DFT (PBE) predicts that GeTiO$_{3}$ (space group Amm2, no. 38) has a formation enthalpy of -2.18 eV per atom.

r²SCAN+rVV10 gives Sr2Pd2In (space group C2/c) (+1.6% uniaxial strain along [001]) a density of states N(E) averaged over approximately E$_{F}$ ± 0.2 eV of 0.378 states/eV per atom, an energy relative to the unstrained structure of 1.170 meV/atom and a uniaxial tensile stress (negative in compression) of 0.960 GPa.